Calculated properties

orthorhombic ordered K$_2$Si$_{0.5}$Ge$_{0.5}$P$_2$ (I222), +2% uniaxial strain along [001] by r2SCAN => frequency of the lowest Γ-point optical mode (negative values denote imaginary frequencies) 79.45 1/cm, average high-frequency dielectric constant 5.163, n$_∞$ (orientational average) 2.272